DFT results

| crystal | case | method | remark | Ti 2p3/2 binding energy (referenced to the vacuum level of the adsorbate-free surface, calibrated to one measured line) [eV] |
|---|---|---|---|---|
| bare anatase TiO2(101) | surface Ti atom (bonded to 5 O, and to I of the adsorbate; 0.8 Å below the adsorbate-free surface's top heavy atom; one of 3 alike) beside intact adsorbed HfI4, coverage 0.86 per nm² | PBEsol ΔSCF on r2SCAN+rVV10 geometries | its lab check passed, but had no case like this; its calibration, in a metal, may not carry over; less sure, as electrons probably drifted into a level that the hole pulls down; less sure for a transition metal in a compound | 462.63 |